Calculations on Ca4HfPtO8 (space group P2/m) with HSE06 (remark: doubtful: it includes the strain energy of another functional's geometry) yield an energy of mixing from Ca2PtO4 and Ca2HfO4 in the Pbam structure of 1.208 meV/atom.